First-principles data

When C at the asymmetric 104° grain boundary (2 -3 5)/(-1 0 -1) in MnP-type NiSi (lowest-energy decoration found, 3.16 solute atoms per nm²) is calculated with r²SCAN (remark: not checked against measurements; the solute changed the boundary's structure; a lower structure may exist; may depend on the cell's size), the average ΔE$_{seg}$ per solute relative to the lowest-energy bulk site in NiSi (negative values favor segregation) is -2.15 eV.